{"compound": "interstitial Co atom located within the sheet of suspended monolayer InSe", "method": "r2SCAN+rVV10 with spin–orbit coupling", "remark": "such values missed their lab check", "acceptor ionization energy (0/-) [eV]": 1.92, "Ec − ε(0/-) [eV]": 0.12, "Fermi-level position of the 0/-1 charge-state transition, with the vacuum level as zero [eV]": -4.32}
{"compound": "AlCu₃", "space_group": "#59", "system": "free-standing [100] nanowire (d = 0.63 nm), a shorter than b, 11 atoms per repeat, as Al₃Cu₈", "method": "RPBE on rescaled r2SCAN geometries", "remark": "not checked against measurements", "energy ΔE above the bulk crystal at T = 0 K with Al metal as the reservoir for atoms in excess of stoichiometry [eV/atom]": 0.716, "0 K surface excess energy per nominal area with a metallic Al reservoir for off-stoichiometric atoms [J/m²]": 1.44}
{"compound": "InGaZnO₄ in the amorphous state", "system": "O atom (bonded to 2 In and 1 Ga; 3.38 Å from the defect) at an O vacancy with one H 2.2 Å away (charge -1; as H on metal; the missing O was bonded to 1 In, 1 Ga and 1 Zn; the metals nearest to the vacant site are In at 1.6 Å, Ga at 1.7 Å, Zn at 2.5 Å, Zn at 2.7 Å and Ga at 3.7 Å)", "method": "r2SCAN meta-GGA", "remark": "such values missed their lab check; a learned potential made the glass; metals trap two of the electrons, and in HSE06 such forms are almost never as stable as charge +1", "¹⁷O quadrupole coupling constant (C_Q) [MHz]": 5.67, "asymmetry ηQ of the quadrupole coupling tensor": 0.65}
{"compound": "SiH₂Cl₂ adsorbed on Co/Si-terminated CoSi(100) precovered with 3.2 Me-amd per nm²", "system": "1.56 nm² cell, Me-amd: N,N'-dimethylacetamidinate", "method": "optB88-vdW//rev-vdW-DF2", "remark": "the same calculation in rev-vdW-DF2 missed its lab check on clean surfaces; it may split as it lands; the layer has a lower arrangement that the search missed", "adsorbate binding energy (negative = attractive) [eV]": -0.59}
{"compound": "bare tetragonal SrTiO3(001), TiO2-ended", "system": "ordered monolayer of the sulfonic acid C18H38O3S (R-SO3H → RSO3* + H*, R = octadecyl, H* on a surface anion), molecules packed at 3.3 per nm², 1 to a cell", "method": "r2SCAN+rVV10 on rev-vdW-DF2 geometries", "remark": "this kind of calculation missed its lab check; such changes were mostly too negative", "work function change upon coating (vacuum level shift, no band bending) [eV]": -1.11}
{"compound": "CaF2", "space_group": "Fm-3m", "system": "vacancy of Ca, net spin 1 μB at charge +1 and 0 μB at charge 0", "method": "HSE06 hybrid DFT", "remark": "from an extrapolated curve; such values missed their lab check", "Franck–Condon energy EFC in final charge state +1, from the ground-state geometry of initial charge state 0 [eV]": 1.73}
{"compound": "a Si dangling bond (backed by three C) near the interface of nitrided SiO2 on the polar faces of 4H-SiC", "system": "0.7 Å into the 4H-SiC from interface 1, the Si face, (0001), of 4H-SiC against nitrided SiO2, total charge 0, reaction: Si-H + HF → Si-F + H2", "method": "r2SCAN+rVV10", "remark": "one path at one site in one model; not checked against measurements", "EIS − [E(neutral passivated site) + E(HF, gas)] [eV]": -0.30, "ETS − [E(neutral passivated site) + E(HF, gas)] [eV]": 1.36, "reaction energy referenced to isolated reactants, with the products fully separated [eV]": -1.42}
{"compound": "F incorporated interstitially just under the mixed Al–Ir termination of IrAl(110)", "system": "3 F* per cell, areal density 5.9 nm⁻², weakest-binding one moved to its minimum-energy site in the first 2.15 Å under the surface, other F* staying adsorbed", "method": "rev-vdW-DF2", "remark": "a whole plane shifted sideways, so it may depend on the slab's size", "h_F above the clean-surface top atomic plane [Å]": -1.33, "nearest-neighbor F–Al distance [Å]": 1.85, "nearest-neighbor F–Ir distance [Å]": 2.19, "r(F···F) to the closest other F in the layer [Å]": 5.14, "atoms-in-molecules (AIM) charge of fluorine [e]": -0.91}
{"compound": "clean RuAl(110) surface", "system": "ordered monolayer of the alcohol C8H18O (R-OH → RO* + ½ H2, R = octyl), molecules packed at 3.99 per nm², 1 to a cell", "method": "rev-vdW-DF2", "remark": "not checked against measurements; r2SCAN+rVV10's magnetism here may be an artefact", "reaction energy per molecule relative to the uncoated surface and gas-phase molecules (negative = favorable) [eV]": -1.68, "area-normalised energy of reaction between the uncoated substrate and the vapour (negative when exothermic) [eV/nm²]": -6.7, "bare-surface work function Φ0 [eV]": 4.95}
{"compound": "perovskite BaZrO₃ supercell of 8 formula units with 2 Zr replaced by Al and 1 O removed", "system": "lowest-energy ordering among those sampled, stress-free, SG Amm2, pseudocubic lattice parameters a ≤ b ≤ c, single domain at 0 K under clamped (fixed-strain) conditions", "method": "r2SCAN+rVV10 with PBEsol's Born charges and ε∞", "remark": "this method missed its lab check; its symmetry isn't settled", "mean static relative permittivity": 38.5, "static dielectric tensor component εaa": 36.0, "total (electronic + ionic) dielectric constant along b": 36.0, "static dielectric constant along c": 43.7}
{"compound": "In₂O₃ in the amorphous state", "system": "In atom (neighbours O at 2.06, 2.08, 2.09, 2.20 and 2.29 Å; nearest metal In at 3.00 Å; 2.47 Å from the defect) at an O vacancy (charge +2; the missing O was bonded to 4 In; nearest metals In at 2.5 Å, In at 2.5 Å, In at 2.5 Å, In at 2.7 Å and In at 3.5 Å)", "method": "LAK ΔSCF on r2SCAN geometries", "remark": "not checked against measurements; a learned potential made the glass; without the cell's charged background, about 0.2 eV higher per unit of positive charge", "In 3d core-level shift (CLS) from the mean In binding energy in the pristine film [eV]": 0.04}
{"compound": "Mo₃Si", "space_group": "#223", "system": "nitrogen interstitial migration, highest-energy TS for 3D migration, N coordination: 1 Si + 3 Mo", "method": "r2SCAN meta-GGA", "QTAIM atomic charge q(N) [e]": -1.62, "nitrogen atomic volume V from Bader partitioning [Å3]": 9.1}